Relaxed structures from a DFT study of the reaction ZnEt* → Zn* + Et* (further dissociation; following ZnEt2 → ZnEt* + Et*; the grafted Zn is bonded to three Ta of the surface) on bare Ta(110)

They can include metastable forms and reference structures, such as a clean host or a free molecule. Learned potentials proposed many of the starting structures, and made any amorphous part.

A slab (C4H10Ta64Zn), relaxed in r2SCAN+rVV10 with the first 32 atoms held:
79
Lattice="11.4097 0 0 -3.8032 10.7572 0 0 0 25" pbc="T T F"
Ta 0.951 1.345 6
Ta 3.803 1.345 6
Ta 6.656 1.345 6
Ta 9.508 1.345 6
Ta 0 4.034 6
Ta 2.852 4.034 6
Ta 5.705 4.034 6
Ta 8.557 4.034 6
Ta -0.951 6.723 6
Ta 1.902 6.723 6
Ta 4.754 6.723 6
Ta 7.606 6.723 6
Ta -1.902 9.412 6
Ta 0.951 9.412 6
Ta 3.803 9.412 6
Ta 6.656 9.412 6
Ta 0 0 8.329
Ta 2.852 0 8.329
Ta 5.705 0 8.329
Ta 8.557 0 8.329
Ta -0.951 2.689 8.329
Ta 1.902 2.689 8.329
Ta 4.754 2.689 8.329
Ta 7.606 2.689 8.329
Ta -1.902 5.379 8.329
Ta 0.951 5.379 8.329
Ta 3.803 5.379 8.329
Ta 6.656 5.379 8.329
Ta -2.852 8.068 8.329
Ta 0 8.068 8.329
Ta 2.852 8.068 8.329
Ta 5.705 8.068 8.329
Ta 3.801 1.341 10.645
Ta 6.657 1.363 10.631
Ta 9.508 1.351 10.63
Ta 0.005 4.03 10.63
Ta 2.838 4.02 10.609
Ta 5.707 4.028 10.64
Ta -0.964 6.727 10.633
Ta 7.612 6.731 10.637
Ta -1.913 9.425 10.648
Ta 0.938 1.341 10.659
Ta 8.559 4.039 10.652
Ta 1.898 6.736 10.655
Ta 4.766 6.729 10.667
Ta 0.947 9.424 10.676
Ta 3.789 9.421 10.663
Ta 6.649 9.424 10.665
Ta 3.745 5.302 12.844
Ta -2.791 8.049 12.85
Ta 5.688 0.06 12.933
Ta 8.506 0.088 12.907
Ta 1.863 2.696 12.87
Ta 4.734 2.687 12.897
Ta 7.567 2.697 12.913
Ta 10.417 2.722 12.851
Ta -1.861 5.378 12.91
Ta 0.938 5.394 12.899
Ta 6.685 5.39 12.897
Ta 2.926 8.006 12.903
Ta 0.001 8.075 12.936
Ta 11.358 0.022 13.047
Ta 5.77 8.166 13.016
Ta -0.938 10.754 13.015
C 0.452 9.793 14.635
C 6.049 9.952 14.669
Zn 5.007 6.395 14.857
H 0.483 8.708 14.949
H 1.507 10.1 14.918
H 0.417 0.259 15.046
H 2.528 0.439 15.049
H 5.871 8.872 14.992
H 5.098 10.453 14.994
C -0.516 10.515 15.568
C 7.167 10.466 15.567
H 7.666 9.654 16.098
H 3.801 0.463 16.223
H -1.119 9.82 16.153
H 10.615 0.464 16.269

A slab (C4H10Ta64Zn), relaxed in r2SCAN+rVV10 with the first 32 atoms held:
79
Lattice="11.4097 0 0 -3.8032 10.7572 0 0 0 25" pbc="T T F"
Ta 0.951 1.345 6
Ta 3.803 1.345 6
Ta 6.656 1.345 6
Ta 9.508 1.345 6
Ta 0 4.034 6
Ta 2.852 4.034 6
Ta 5.705 4.034 6
Ta 8.557 4.034 6
Ta -0.951 6.723 6
Ta 1.902 6.723 6
Ta 4.754 6.723 6
Ta 7.606 6.723 6
Ta -1.902 9.412 6
Ta 0.951 9.412 6
Ta 3.803 9.412 6
Ta 6.656 9.412 6
Ta 0 0 8.329
Ta 2.852 0 8.329
Ta 5.705 0 8.329
Ta 8.557 0 8.329
Ta -0.951 2.689 8.329
Ta 1.902 2.689 8.329
Ta 4.754 2.689 8.329
Ta 7.606 2.689 8.329
Ta -1.902 5.379 8.329
Ta 0.951 5.379 8.329
Ta 3.803 5.379 8.329
Ta 6.656 5.379 8.329
Ta -2.852 8.068 8.329
Ta 0 8.068 8.329
Ta 2.852 8.068 8.329
Ta 5.705 8.068 8.329
Ta 3.804 1.343 10.645
Ta 9.507 1.349 10.643
Ta 0.947 1.358 10.621
Ta 6.655 1.362 10.635
Ta -0.001 4.033 10.628
Ta 2.83 4.015 10.615
Ta 5.708 4.026 10.647
Ta -0.959 6.717 10.632
Ta 7.608 6.726 10.648
Ta -1.909 9.421 10.644
Ta 8.552 4.04 10.65
Ta 1.9 6.735 10.655
Ta 4.755 6.722 10.66
Ta 0.946 9.422 10.677
Ta 3.79 9.418 10.67
Ta 6.649 9.432 10.671
Ta 3.743 5.293 12.844
Ta -0.031 0.098 12.918
Ta 5.651 0.077 12.921
Ta 1.833 2.69 12.891
Ta 4.723 2.701 12.909
Ta 7.556 2.698 12.898
Ta 10.411 2.729 12.871
Ta -1.87 5.381 12.905
Ta 0.943 5.392 12.895
Ta 6.67 5.386 12.919
Ta -2.775 8.035 12.853
Ta 2.954 8.004 12.919
Ta -0.011 8.074 12.933
Ta 8.542 0.03 13.002
Ta 5.73 8.144 13.013
Ta -0.964 10.749 12.994
C 0.43 9.799 14.631
C 6.165 9.934 14.644
Zn 4.905 6.447 14.873
H 0.5 8.712 14.934
H 1.466 10.14 14.93
H 6.25 8.84 14.952
H 7.187 10.299 14.956
H 2.376 0.276 15.051
H 8.054 0.319 15.055
C -0.575 10.475 15.566
C 5.138 10.58 15.574
H 3.695 0.49 16.177
H 9.376 0.632 16.16
H -1.096 9.75 16.193
H 4.66 9.842 16.222

A slab (C4H10Ta64Zn), relaxed in r2SCAN+rVV10 with the first 32 atoms held:
79
Lattice="11.4097 0 0 -3.8032 10.7572 0 0 0 25" pbc="T T F"
Ta 0.951 1.345 6
Ta 3.803 1.345 6
Ta 6.656 1.345 6
Ta 9.508 1.345 6
Ta 0 4.034 6
Ta 2.852 4.034 6
Ta 5.705 4.034 6
Ta 8.557 4.034 6
Ta -0.951 6.723 6
Ta 1.902 6.723 6
Ta 4.754 6.723 6
Ta 7.606 6.723 6
Ta -1.902 9.412 6
Ta 0.951 9.412 6
Ta 3.803 9.412 6
Ta 6.656 9.412 6
Ta 0 0 8.329
Ta 2.852 0 8.329
Ta 5.705 0 8.329
Ta 8.557 0 8.329
Ta -0.951 2.689 8.329
Ta 1.902 2.689 8.329
Ta 4.754 2.689 8.329
Ta 7.606 2.689 8.329
Ta -1.902 5.379 8.329
Ta 0.951 5.379 8.329
Ta 3.803 5.379 8.329
Ta 6.656 5.379 8.329
Ta -2.852 8.068 8.329
Ta 0 8.068 8.329
Ta 2.852 8.068 8.329
Ta 5.705 8.068 8.329
Ta 3.802 1.34 10.633
Ta 9.515 1.338 10.644
Ta 0.954 1.352 10.622
Ta 6.663 1.361 10.629
Ta -0.003 4.037 10.641
Ta 2.829 4.014 10.611
Ta 5.709 4.035 10.637
Ta 8.563 4.036 10.649
Ta -0.957 6.717 10.636
Ta 1.892 6.735 10.665
Ta 4.762 6.713 10.654
Ta 7.612 6.721 10.653
Ta -1.899 9.416 10.659
Ta 0.955 9.414 10.671
Ta 3.801 9.411 10.672
Ta 6.667 9.418 10.664
Ta 3.752 5.277 12.835
Ta 5.693 0.044 12.918
Ta 0.007 0.059 12.919
Ta 8.485 0.051 12.892
Ta 1.835 2.686 12.887
Ta 4.746 2.673 12.87
Ta 7.601 2.699 12.899
Ta 10.421 2.704 12.893
Ta -1.838 5.372 12.894
Ta 0.973 5.382 12.925
Ta 6.646 5.391 12.908
Ta 0.01 8.044 12.917
Ta 2.948 8.014 12.949
Ta 2.881 0.002 12.979
Ta -2.837 8.089 12.987
Ta 5.772 8.098 12.989
C 7.258 9.117 14.628
C 0.478 9.793 14.612
Zn 4.645 6.611 14.871
H 0.495 8.7 14.913
H 6.196 8.845 14.939
H 1.539 10.064 14.905
H 7.262 10.206 14.94
H 2.409 0.195 15.098
H -2.314 7.877 15.071
C 8.19 8.356 15.57
C -0.452 10.533 15.576
H 3.843 0.639 16.021
H 7.677 7.523 16.053
H -2.775 9.009 16.322
H -0.835 9.88 16.362

A slab (C4H10Ta64Zn), relaxed in r2SCAN+rVV10 with the first 32 atoms held:
79
Lattice="11.4097 0 0 -3.8032 10.7572 0 0 0 25" pbc="T T F"
Ta 0.951 1.345 6
Ta 3.803 1.345 6
Ta 6.656 1.345 6
Ta 9.508 1.345 6
Ta 0 4.034 6
Ta 2.852 4.034 6
Ta 5.705 4.034 6
Ta 8.557 4.034 6
Ta -0.951 6.723 6
Ta 1.902 6.723 6
Ta 4.754 6.723 6
Ta 7.606 6.723 6
Ta -1.902 9.412 6
Ta 0.951 9.412 6
Ta 3.803 9.412 6
Ta 6.656 9.412 6
Ta 0 0 8.329
Ta 2.852 0 8.329
Ta 5.705 0 8.329
Ta 8.557 0 8.329
Ta -0.951 2.689 8.329
Ta 1.902 2.689 8.329
Ta 4.754 2.689 8.329
Ta 7.606 2.689 8.329
Ta -1.902 5.379 8.329
Ta 0.951 5.379 8.329
Ta 3.803 5.379 8.329
Ta 6.656 5.379 8.329
Ta -2.852 8.068 8.329
Ta 0 8.068 8.329
Ta 2.852 8.068 8.329
Ta 5.705 8.068 8.329
Ta 3.805 1.341 10.643
Ta 6.658 1.345 10.631
Ta 0.943 1.359 10.637
Ta -0.002 4.026 10.636
Ta 2.852 4.038 10.641
Ta 5.703 4.007 10.619
Ta -0.947 6.714 10.638
Ta -1.899 9.434 10.615
Ta 3.803 9.423 10.627
Ta 9.508 1.345 10.657
Ta 8.563 4.033 10.663
Ta 1.899 6.728 10.683
Ta 4.761 6.722 10.655
Ta 7.617 6.716 10.654
Ta 0.952 9.403 10.68
Ta 6.641 9.417 10.653
Ta -2.842 8.173 12.841
Ta 11.351 0.071 12.886
Ta 7.638 2.625 12.913
Ta -0.952 2.719 12.909
Ta 1.874 2.724 12.856
Ta 4.797 2.652 12.862
Ta 6.66 5.248 12.876
Ta -1.878 5.433 12.945
Ta 5.748 8.011 12.922
Ta 2.948 8.053 12.904
Ta 4.716 10.722 12.906
Ta 2.838 0.016 12.988
Ta 5.687 0 12.953
Ta 0.968 5.366 12.954
Ta 3.804 5.355 13
Ta -0.1 8.084 12.952
C 2.485 6.366 14.645
C 0.351 9.807 14.658
Zn 7.73 6.669 14.849
H 1.427 6.101 14.944
H 2.513 7.452 14.949
H 2.342 0.371 15.024
H 0.355 8.725 14.978
H 1.395 10.108 14.968
H 4.248 4.995 15.056
C 3.444 5.614 15.573
C -0.644 10.54 15.562
H 3.649 0.538 16.175
H 2.919 4.881 16.187
H 4.024 6.296 16.196
H -1.216 9.847 16.181
